Calculated properties

hydroxyl-terminated wurtzite ZnO(0001) with bridging OH at a surface density of 5.6 nm⁻², surface Zn atom (bonded to 4 O; 1.3 Å below the adsorbate-free surface's top heavy atom; one of 2 alike) beside reacted HCl (split into Cl (on Zn) and H (on O)), surface concentration Γ = 0.92 nm⁻²; r2SCAN+rVV10 (remark: the slab has an unscreened polarization field; other products may be lower); smallest bonded Zn–O distance: 1.94 angstrom; max. Zn-O bond distance: 2.09 angstrom